Computed values

Formula & Symmetry & System & Method & Remark & Result & measured \\
\hline
ordered BeZnS1.6Te0.4 & Cm & Cu_Zn defect (site 3 of 5), 1 in 10 & r2SCAN+D4 & - & theoretical widest band gap in the vicinity of the Fermi level 1.462 eV; theoretical highest occupied to lowest unoccupied eigenvalue gap 0.000 eV & - \\
intermetallic La3PtCu & C2/m & - & PBEsol & - & cell volume per atom 26.7 Å^3/atom & - \\
In2Al2P3As & Cm & - & r2SCAN+rVV10 & - & theoretical widest band gap in the vicinity of the Fermi level 1.413 eV; theoretical highest occupied to lowest unoccupied eigenvalue gap 1.413 eV & - \\
BaIn2Te4 & Cccm & Bi substituting for Te (site 1 of 2), 1 in 16 & r2SCANh & - & theoretical widest band gap in the vicinity of the Fermi level 1.083 eV; theoretical highest occupied to lowest unoccupied eigenvalue gap 1.083 eV; total spin moment per cell 1 μ_B; largest local magnetic moment (spin contribution) 0.410 μ_B & - \\
intermetallic Y3Ru2Al9 & Immm & - & MS1 & - & density of electronic states g(E) within roughly 0.4 eV on either side of the Fermi level 0.380 states/eV per atom & - \\
InAl4P5 & I-4 & (100) surface, 17.5 Å film & HISS & - & theoretical smallest valence-to-conduction band gap at the same k-point 1.678 eV & - \\
ordered ZrSiTe0.5Se0.25S0.25 & I4mm & - & OFR2 & - & cell volume per atom 19.7 Å^3/atom & - \\
CuEuOSe & P4/nmm & Ce_Eu defect, 1 in 8 & HSE06 & - & total spin moment per cell 43 μ_B; largest local magnetic moment (spin contribution) 6.012 μ_B & - \\
Na2PbMnBr6 & R3 & neutral Br vacancy (site 1 of 2), 30-atom cell & PBEsol & - & total spin moment per cell 14 μ_B; largest local magnetic moment (spin contribution) 4.436 μ_B & - \\
(110)-oriented intermetallic Co2Pt surface & I4/mmm & 5.6 Å film & HSE06 & - & theoretical band gap 0.00 eV & - \\
MgLa4Zn & P4/mmm & Sn substituting for Mg, 1 in 4 & HSE06 & - & substitution energy -1.26 eV & - \\
ZrGa2Al3 & C2/c & - & HSE12s & - & density of electronic states g(E) within roughly 0.4 eV on either side of the Fermi level 0.283 states/eV per atom & - \\
Ti3Al & P63/mmc & (10-11) surface, 6.7 Å film & r2SCAN & - & theoretical band gap 0.00 eV & bulk Ti3Al (P63/mmc): band gap = 0 eV (metallic, no gap) \\
calcium palladium zinc germanide Ca2Pd4ZnGe3 & P-4m2 & In_Pd defect (site 1 of 3), 1 in 16 & r2SCAN & - & substitution energy 0.99 eV & - \\
(001)-oriented intermetallic Ta6WMo5 surface & Immm & 13.5 Å film & r2SCAN & - & surface energy σ 2.89 J m-2 & - \\
Zn8SSe7 & P1 & Fe substituting for Zn (site 3 of 6), 1 in 24 & PBEsol & - & theoretical highest occupied to lowest unoccupied eigenvalue gap 0.000 eV & - \\
(110)-oriented intermetallic ZrNbMn2 surface & Fm-3m & 8.7 Å film & HSE06 & - & density of electronic states g(E) within roughly 0.2 eV on either side of the Fermi level 0.551 states/eV per atom; spin polarisation in the vicinity of the Fermi level -26.67 %; largest local magnetic moment (spin contribution) 3.921 μ_B & - \\
scandium cobalt antimonide Sc4CoSb & C2/c & Sb_Sc^{0} defect (13-fold site), 24-atom cell & PBEsol & - & theoretical highest occupied to lowest unoccupied eigenvalue gap 0.000 eV & - \\
intermetallic Zr2NiZn3 & - & slab cut parallel to the (10-10) plane, about 9 Å thick (on the ordered crystal's own axes), with Ag for the outermost Zn & r2SCAN & - & magnetic moment 0.34 μ_B/atom & - \\
(010)-oriented GeNiPd5Si2 surface & Amm2 & 22.5 Å film & HSE03 & - & density of electronic states g(E) within roughly 0.2 eV on either side of the Fermi level 0.179 states/eV per atom & - \\
intermetallic Ta5TiFe2 & P-4m2 & - & r2SCAN & doubtful: the cells may differ in a second way, such as a distortion that only some of them made, so their differences needn't come from the stated change & ΔH_mix relative to Ta3Fe (Pm-3n) and Ti3Fe (Pm-3n) -5.178 meV per atom & - \\
β′-MoO3 & - & Te_Mo defect (site 1 of 2), 1 in 8 & HSE06 & doubtful: the cell isn't fully relaxed & substitution energy 5.05 eV & - \\
CNTiZr & P4mm & H_C defect (next to 5 Ti and 1 Zr), 1 in 8 & WC & doubtful: it includes the strain energy of another functional's geometry & substitution energy 0.46 eV & - \\
ZrTiSe4 & P2/m & Mo substituting for Zr, 1 in 4 & HSE06 & - & density of electronic states g(E) within roughly 0.4 eV on either side of the Fermi level 0.157 states/eV per atom; spin polarisation in the vicinity of the Fermi level 47.78 %; total spin moment per cell 2.237 μ_B; largest local magnetic moment (spin contribution) 1.800 μ_B & - \\
lutetium manganese germanide LuMn2Ge2 & I4/mmm & (100) face, 5.8 Å film & HSE06 & doubtful: it includes the strain energy of another functional's geometry & surface energy σ 1.47 J m-2 & - \\
intermetallic MgLaPd2Al & P4/nmm & - & PBEsol & - & lowest ω_opt(Γ) (< 0 if imaginary) 54.76 cm⁻¹ & - \\
Hf4GaSnN2 & P-6m2 & - & r2SCAN-L & - & density of electronic states g(E) within roughly 0.2 eV on either side of the Fermi level 0.394 states/eV per atom & - \\
intermetallic Nb2Co8NiAl & P3m1 & Au_Co defect (site 4 of 4), 1 in 24 & r2SCAN & doubtful & substitution energy 0.75 eV & - \\
(100)-oriented ordered AlP0.4Sb0.6 surface & Imm2 & 4.2 Å film & PBEsol & - & E_vac − E_CBM 3.87 eV & - \\
InSSe & P2_1/c & Ga_In defect, 1 in 8 & r2SCAN+D3(BJ) & - & substitution energy 0.17 eV & - \\
(100)-oriented C3Hf6N2O surface & C2/m & 20.5 Å film & HSE06 & - & theoretical band gap 0.00 eV & - \\
MgLaRu2Ge2 & P4mm & Ag substituting for Ru, 1 in 8 & r2SCAN+rVV10 & - & density of electronic states g(E) within roughly 0.4 eV on either side of the Fermi level 0.461 states/eV per atom & - \\